ωB97M-V//ωB97X-D3(BJ) predicts that the protonolysis channel of the gas-phase MoF6 + CH3CH(CH3)OH reaction leading to Mo(CH3CH(CH3)O)F5 + HF has an Eckart-barrier tunneling enhancement factor at the highest saddle point at 100 °C of 1.1, an Eckart-barrier tunneling enhancement factor at the highest saddle point at 200 °C of 1.1, an Eckart-barrier tunneling enhancement factor at the highest saddle point at 300 °C of 1.1 and an Eckart-barrier tunneling enhancement factor at the highest saddle point at 400 °C of 1.
HISS predicts that one added water molecule (whole or as two hydroxyls) in amorphous In-Ga oxide (In:Ga = 2:1) (at a site beside a void where it rests at charge 0 as a whole molecule, with O bonded to In at 2.39 Å) (remark: a learned potential made the glass; not checked against measurements, and a related check on crystals missed; one site in one model) has a reaction energy for dissociation of the molecule into two hydroxyls of 0.01 eV.
harmonic transition-state theory on rev-vdW-DF2 gives N2H4* + O* → NH2NH* + OH* on the Mo/N-terminated β-Mo2N(001) surface (remark: this method missed its lab check on barriers) a log10 of the reverse rate coefficient in s⁻¹ per surface site at 300 °C, for unit coverages of the reacting species of 10.4.
ωB97M-V/C-PCM//B3LYP-D4 gives the aqueous oxidation of the Si-Si bond of SiH2(OH)-SiH2OH (a cluster model of silicon) by HO2⁻ (3 further explicit waters, etchant at 1 mol/L, multistep oxidation) (remark: this method missed its lab check) a Gibbs free energy of the reactant complex relative to the separated reactants at 25 °C of -24.3 kJ/mol, a free energy of the Si–O bond-forming transition state TS1 relative to the isolated reactants at 25 °C of 2.6 kJ/mol, a ΔG of the adduct intermediate with respect to the separate reactants at 25 °C of -17.6 kJ/mol, a Gibbs free energy change from the separate reactants to transition state 2 (Si–O bond formation, Si–Si and O–O bond rupture, H transfer) at 25 °C of 8.0 kJ/mol and a Gibbs free energy of the product complex relative to the separated reactants at 25 °C of -601.1 kJ/mol.
rev-vdW-DF2 gives CH2N* → HCN* + H* on Ni(111) (remark: this method missed its lab check) an activation energy (Ea) relative to the adsorbed reactant state of 0.87 eV.
HSE06 on r²SCAN geometries gives an In atom (bonded to 5 O; to 6 O without the defect; 2.60 Å from the defect) at an O vacancy (charge +2; the missing O was bonded to 4 In; nearest metals In at 2.3 Å, In at 2.3 Å, In at 2.6 Å, In at 2.6 Å and In at 3.3 Å) in amorphous In-Ga-Zn-O (In:Ga:Zn = 4:2:3) (remark: such values missed their lab check, which had only other elements; a learned potential made the glass) a ¹¹⁵In nuclear quadrupole coupling constant (C_Q) of -271 MHz.
CCSD(T)//ωB97X-D3(BJ) gives the O-loss channel forming HfCl⁻ in DEA to gaseous HfOCl (remark: not checked against measurements) a thermodynamic threshold (T = 0 K) of 7.07 eV.
harmonic transition-state theory on RPBE//rev-vdW-DF2 gives CH2CCH* + O* -> CH2CC* + OH* on Mo (111) a log10 of the site-normalized forward rate constant in s⁻¹ at unit coverages, 200 °C of 1.0, a log10 of the site-normalized forward rate constant in s⁻¹ at unit coverages, 300 °C of 3.1, a log10 of the site-normalized forward rate constant in s⁻¹ at unit coverages, 400 °C of 4.6 and a log10 of the reverse rate coefficient in s⁻¹ per surface site at 300 °C, for unit coverages of the reacting species of 3.0.
r²SCAN+rVV10 predicts that the reaction Al(CH3)2* → AlCH3* + CH3(g) (desorption of a radical) at a surface As atom at the trench's edge on β2(2×4) GaAs (001) slab with an otherwise bare surface (2.55 nm² surface cell) (remark: not checked against measurements; includes a rearrangement of the surface; the surface rearranged as it relaxed) has an energy of desorption of 3.19 eV.
r²SCAN + T-matrix and Boltzmann transport gives a N-on-O substitution in bixbyite In2O3 in No. 206 (charge-neutral, 1 unpaired spin) (remark: this method missed its lab check; leaves out scattering by the defect's spin or reorientation) a number density of defects degrading the 300 K lattice thermal conductivity by 10% of 1.9e+20 cm^-3.
HSE06 + one-dimensional multiphonon theory predicts that a Fe-on-Si substitution in α-quartz SiO2 in No. 154 (total magnetic moment 5 μB for q = -1 and 4 μB for q = -2) (remark: the repulsion is overstated; depends on where the coupling is taken; such values missed their lab check badly, and real capture can be far faster) has an electron capture cross-section σn at room temperature via direct multiphonon emission, defect charge q = -1 before capture of 1.1e-21 cm², an electron capture cross-section σn at 150 K via direct multiphonon emission, defect charge q = -1 before capture of 4.7e-23 cm², an electron capture cross-section σn at 450 K via direct multiphonon emission, defect charge q = -1 before capture of 4.5e-21 cm², an electron capture coefficient Cn at room temperature by direct multiphonon capture, initial charge state -1 of 1.8e-14 cm³/s and an Ea of the electron capture cross section around 300 K, defect initially in charge state -1 of 0.10 eV.
HISS + transition-state theory with a kT/h prefactor gives a near-interface Ge dangling bond with three Ge back-bonds at GeO2/Ge(001) (1.5 Å into the Ge from interface 2, total charge +1, reaction: Ge-H → bare Ge + H in a nearby bond) (remark: one path at one site in one model; a carrier stays in the bands, so the reacting atoms have another charge; not checked against measurements) a common logarithm of the forward rate coefficient in s⁻¹, with zero-point correction, at 125 °C of -15.6, a common logarithm of the forward rate coefficient in s⁻¹, with zero-point correction, at 400 °C of -3.7, a base-10 logarithm of the reverse rate constant (s⁻¹) including zero-point energy at 125 °C of 4.3 and a base-10 logarithm of the reverse rate constant (s⁻¹) including zero-point energy at 400 °C of 8.0.
RPBE-D3//r²SCAN+rVV10 gives atomic H adsorbed on Si(111), with one H on each top Si atom (surface concentration 0.87E14 cm-2) (remark: not checked against measurements; at best metastable, as a reacted form is lower in r2SCAN+rVV10; a bond of the surface opens) an adsorption energy E_ads (negative = exothermic) of -0.81 eV and an adsorption energy relative to ½ H2 of 1.48 eV.
a collision-limit estimate on PBE0-D3(BJ) with Lindemann falloff gives the gas-phase reaction MoCl5 → MoCl4 + Cl (remark: not checked against measurements) a lg(k_upper / s⁻¹) at 300 °C, 100 Pa of N2 of -0.8.
r²SCAN + T-matrix and Boltzmann transport gives the O vacancy in monoclinic HfO2 in No. 14 (threefold O site, neutral, 1e20 defects/cm³, axes a < b < c) (remark: this method missed its lab check; the host's anharmonic force constants fit less well than usual; a lower structure may have been missed; this charge state may not be the stable one) a κL along a at room temperature of 11.8 W/(m K), a lattice thermal conductivity along the b axis at room temperature of 12.6 W/(m K) and a κ_lat normal to the ab plane at room temperature of 10.0 W/(m K).
RPBE gives boron at the Σ5 (310)[001] symmetric tilt grain boundary in fcc iridium (solute coverage of one atom per 0.94 nm²) (remark: only its sign in r2SCAN was checked against measurements) a Rice-Wang change in work of separation per solute atom, solute left in its as-cleaved position (negative if embrittling) of -0.18 eV.
rev-vdW-DF2 predicts that the reaction AlHI2* → AlI2* + H* on Cu(111) has an aluminum-hydrogen distance in the activated complex (bond being broken) of 2.12 Å, an imaginary frequency of the transition state (magnitude, rigid slab) of 414 cm⁻¹, a net Bader charge on the adsorbate in the activated complex of 0.22 e and an E_ZPE(TS) − E_ZPE(IS) of -0.05 eV.
HSE06 hybrid DFT gives interstitial B in a stack of amorphous SiO2 between Mo(110) electrodes with 1.8 more O per nm² (1.7 Å from the electrode's outer plane at interface 1, 8.9×10¹³ per cm²) (remark: one site in one model; includes a wider rearrangement of the stack; another form of the defect shifts it differently; only its sign was checked against measurements) an electron Schottky barrier shift (positive if the effective work function rises) of -0.28 eV.
DD-PBE0 on HSE06 geometries predicts that a defect pair of interstitial O and interstitial O in HfZrO4 in No. 7 (polar orthorhombic phase, Hf and Zr in alternate (001) planes, charge -1, spin 1/2, about C1 symmetry, nucleus: Hf with 8 O at 2.03 to 2.31 Å, 4.31 Å from the atom with the most spin) (remark: this charge is never the stable one; the isotropic part lacks core polarization) has a ¹⁷⁷Hf isotropic hyperfine parameter a_iso of 9.23 MHz and a ¹⁷⁷Hf anisotropic hyperfine parameter b (A∥ = a + 2b) of 3.97 MHz.
r²SCAN-D4//PBE0-D3(BJ) predicts that the gas-phase reaction Co(acac)(cod) + H2 → CoH(cod) + Hacac (acac: acetylacetonato, cod: 1,5-cyclooctadiene) (remark: not checked against measurements; a ground state's spin is unsure) has an enthalpy of reaction at 298 K of 193.9 kJ/mol.
r2SCAN meta-GGA gives [010](001) slip in TiAl3 in No. 139 (interlayer distance across the slip plane: 2.14 Å) (remark: not checked against measurements) a γ_usf with in-plane atomic positions held fixed and relaxation along the plane normal of 2028 mJ/m², a position of the unstable stacking fault as a fraction of the slip vector (normal relaxation only) of 0.5 and a peak restoring shear stress from the GSFE curve, normal-only relaxation of 17.08 GPa.
DFT-LDA predicts that wurtzite Al0.75Sc0.25N with Ga on 8.33% of the cation sites ((0001) film at -2% biaxial strain, one quasi-random Al32Sc12Ga4N48 cell, uniform polarization reversal through the layered hexagonal structure) (remark: the same calculation in r2SCAN+rVV10 missed its lab check; real films switch at far lower fields) has an Ec (intrinsic, max. path slope, forward) of 34.8 MV/cm and an intrinsic Ec from the steepest slope of the path (backward) of 34.3 MV/cm.
scalar-relativistic ωB97M-V gives a pair of neutral H and Ne atoms in vacuum (lowest potential curve found, separated-atom asymptote set to zero) (remark: not checked against measurements) a V(r = 1.2 Å) of 1.965 eV, a V(r = 1.3 Å) of 1.484 eV, a V(r = 1.4 Å) of 1.118 eV, a V(r = 1.5 Å) of 0.842 eV, a V(r = 1.6 Å) of 0.635 eV and a V(r = 1.8 Å) of 0.363 eV.
RPBE//rev-vdW-DF2 predicts that OH(ads) → H(ads) + O(ads) on Rh(211) with 7.5 O atoms per nm² preadsorbed (surface cell area 1.07 nm²) has an activation energy (Ea) relative to the adsorbed reactant state of 1.25 eV, a reverse activation barrier from the separately adsorbed products of 0.32 eV and a ΔEa,app (covered − clean), with gas-phase reference states of 0.72 eV.
r²SCAN+rVV10 predicts that initially unpassivated, dimerized germanium (100) in the buckled p(2×2) structure, after taking up 3.1 HBr per nm² by adsorption (1.28 nm² surface cell) has an average Bader charge on added H atoms coordinated to 1 Ge of -0.26 e and a mean length of the H-Ge bonds formed by added H with Ge coordination number 1 of 1.530 Å.
ωB97M-V/SMD//B3LYP-D4 predicts that the aqueous exchange reaction with reactants H2SO4 + Ta(O)(OH)2(OTa(O)(OH)2) and products Ta(O)(OH)2(OS(O)2(OH)) + Ta(O)(OH)3 (undissociated solutes at 1 mol L⁻¹ in pure water, no explicit solvent molecules) (remark: checked against only a few measurements) has a ΔG at 25 °C of -11.3 kJ/mol and a ΔE_rxn (electronic) of 6.5 kJ/mol.
DD-PBE0 gives O-site vacancy in 1:3 In:Zn amorphous oxide (cation atomic ratio) (realization no. 6 of the 153-atom cell, electron chemical potential at the CBM, atomic reference ½O2) (remark: a learned potential made the glass; not checked against measurements; corrected for the glass's own relaxation) an E_f + Em (lowest formation energy, long-range migration barrier), q = +2 of 3.63 eV.
scalar-relativistic r²SCAN gives an isolated pair of neutral Fe and Bi atoms (lowest electronic state found, spin-unrestricted) an expectation value of the total spin-squared operator S² at r = 0.35 Å of 3.76, an expectation value of the total spin-squared operator S² at r = 0.4 Å of 3.76, an expectation value of the total spin-squared operator S² at r = 0.45 Å of 0.76, an expectation value of the total spin-squared operator S² at r = 0.5 Å of 0.76, an expectation value of the total spin-squared operator S² at r = 0.6 Å of 0.76 and an expectation value of the total spin-squared operator S² at r = 0.7 Å of 3.76.
PBEsol on rescaled r²SCAN geometries gives F bound to a monovacancy in Ag in No. 225 (F coordinated by 12 Ag, vacancy formation energy included, F referenced to gas-phase F2) (remark: not checked against measurements; it has a very soft mode at the vacancy, so its vibrations are rough) a solution energy including r2SCAN zero-point energy of -1.30 eV.
RPBE//rev-vdW-DF2 gives Ru(PF3)5 adsorbed on Ru(0001) precovered with 7.5 O per nm² (1.59 nm² cell) (remark: the same calculation in rev-vdW-DF2 missed its lab check on clean surfaces) an E_ads (negative if bound) of 0.46 eV and an adsorption energy difference from the bare surface (positive if weaker) of 0.04 eV.
PBE0-D3(BJ)//ωB97X-D3(BJ) gives the gas-phase dissociative electron attachment e⁻ + GaMe(OEt) → GaMe + OEt⁻ (remark: not checked against measurements) a thermodynamic threshold (T = 0 K) of 0.75 eV.
r²SCAN + transition-state theory with a kT/h prefactor gives a single oxygen vacancy near the interface between (100)-oriented orthorhombic Hf0.5Zr0.5O2 and the amorphous SiO2 beneath it (1.8 Å into the amorphous SiO2 from interface 1, total charge 0, reaction: Si-Si + H2O → Si-OH + H-Si) (remark: one path at one site in one model; the bonds that change differ from those named; not checked against measurements) a common logarithm of the forward rate coefficient in s⁻¹, with zero-point correction, at 125 °C of -12.2, a common logarithm of the forward rate coefficient in s⁻¹, with zero-point correction, at 400 °C of -1.7, a base-10 logarithm of the reverse rate constant (s⁻¹) including zero-point energy at 125 °C of -9.0 and a base-10 logarithm of the reverse rate constant (s⁻¹) including zero-point energy at 400 °C of 0.2.